Simulation summary

Calculations on SiO2 (silicon(IV) oxide) [I4_1/amd, #141] with BKS (force field) yield an energy relative to the P6322 phase of -173.5 meV/atom.